First-principles data

| crystal | symmetry | system | method | remark | result |
|---|---|---|---|---|---|
| wurtzite AlN | P63mc | interstitial Fe, charge +2, no free-carrier scattering, 1e20 defects/cm³, averaged over directions | r2SCAN + T-matrix and Boltzmann transport | this method missed its lab check on dopants that give free carriers; the defect's scattering is probably a little low | lattice thermal conductivity at 300 K (with only the defect's force-constant change, as if it had no mass) 225 W/(m K) |
| (Mg, Hf)-codoped w-GaN with Mg on 4.17% and Hf on 4.17% of cation sites | - | zero stress, one Ga44Mg2Hf2N48 special quasirandom structure (SQS), single-domain | LDA | the same calculation in r2SCAN+rVV10 missed its lab check | piezoelectric constant d33 3.7 pm/V; piezoelectric constant d31 -1.8 pm/V; piezoelectric constant d15 -3.6 pm/V; piezoelectric constant d33,f of a clamped film (along c) 2.62 pm/V |
| beta-trisilicon tetranitride | - | H in an interstitial position complexed with C substituting for Si, charge -3, atom: N with 1 C at 1.53 Å and 2 Si at 1.69 to 1.74 Å, 1.5 Å from the defect | r2SCAN | - | Bader charge of N (ground state) -1.93 e; change in the Bader charge of N (from the perfect crystal) 0.38 e |
| hydrogenated amorphous silicon carbide (SiC:H) with 42% H (modelled as Si40C44H60) | - | reaction Si-CH3 + HCl → Si-Cl + CH4 of one molecule with one Si-CH3 bond, at one 1.89 Å bond picked as typical, with the attacked Si bonded to 3 C and 1 Si, and the leaving C to 3 H and 1 Si at angles of 107°, 107° and 119° to the bond, before the molecule comes | r2SCAN+rVV10 | the glass is a bond-switching model | Bader charge of the attacked Si 2.02 e; Bader charge of the leaving C -0.74 e |